Calculated properties

HSE06 + SOC predicts that the In0.25Al0.5625Ga0.1875As0.3125Sb0.6875/InAs heterojunction, (110) orientation, at the in-plane lattice constant of GaSb has an Ev(In0.25Al0.5625Ga0.1875As0.3125Sb0.6875) - Ev(InAs) of 0.251 eV and a calculated energy gap of InAs of 0.253 eV.